[r²SCAN] Mg₂GeO₄ [Imma], +2% uniaxial deformation along [001]: lowest Γ-point phonon frequency excluding acoustic modes (imaginary reported as negative) = 158.4 cm^-1
[SevenNet-0 (machine-learned potential)] LiAgPbF6 [P312]: lowest Γ-point phonon frequency excluding acoustic modes (imaginary reported as negative) = 18.58 cm^-1